Calculated properties

We ran r2SCAN on an In atom (bonded to 5 O; 3.56 Å from the defect) at an O vacancy (charge +2; the missing O was bonded to 1 In, 1 Ga and 2 Zn; nearest metals In at 2.2 Å, Ga at 2.4 Å, Zn at 2.4 Å, Zn at 2.5 Å and In at 3.6 Å) in amorphous InGaZnO4 (cooled at 270 K/ps) (remark: such values missed their lab check, which had only other elements; a learned potential made the glass) and found that its quadrupole coupling C_Q of ¹¹⁵In is 187 MHz and its field-gradient asymmetry η is 0.70.